DFT results

crystal; symmetry; functional; shear modulus [GPa]; Young's modulus [GPa]; experiment
InY4N3; #194; DFT (r2SCAN); 80; 195; -
Co6Fe; #166; DFT (r2SCAN); 106; 271; -
Pd6Ca3Sb5; #59; DFT (r2SCAN); 28; 76; -
NbTi3RbO9; #31; DFT (r2SCAN); 56; 149; -
Mn3Pd5Sn2; R-3m; DFT (r2SCAN); 29; 81; -
CoCu16Sr7O24; #1; r²SCAN+U; 45; 116; -
MoCd16Hg15O16Se16; #1; DFT (r2SCAN); 13; 36; -
MgHf4N5; I4/m; DFT (r2SCAN); 182; 443; -
Sn2Ga2S5; #33; DFT (r2SCAN); 17; 42; -
HfZr2; P6/mmm; DFT (r2SCAN); 60; 150; -
Cu4NdSi2; #65; DFT (r2SCAN); 69; 175; -
Mn2Co3Al; Cmmm; DFT (r2SCAN); 124; 308; -
Cu2PdTi; #59; DFT (r2SCAN); 54; 146; -
SnRh4La2Sb3; #115; DFT (r2SCAN); 41; 110; -
SrZnC2O6; #148; DFT (r2SCAN); 32; 88; -
Hf5N2; #15; r²SCAN+rVV10; 90; 232; -
magnesite (magnesium carbonate); -; DFT (r2SCAN); 72; 179; shear modulus 67.93 GPa (calcite type, 298 K, Hill average of single-crystal stiffnesses, ultrasonic pulse), Young's modulus 169.7 GPa (magnesite)
Zr4GeTe5; #12; r²SCAN+rVV10; 38; 93; -
2H-BaCoO3; P63/mmc; DFT (r2SCAN); 34; 93; -
MoW7Se16; #187; r²SCAN+rVV10; 38; 91; -
HgRh2Ca5; #140; DFT (r2SCAN); 16; 43; -
WPt2; Immm; DFT (r2SCAN); 149; 386; -
Lu3ScS6; R3; DFT (r2SCAN); 35; 93; -
Ir2AlO6; #150; DFT (r2SCAN); 129; 332; -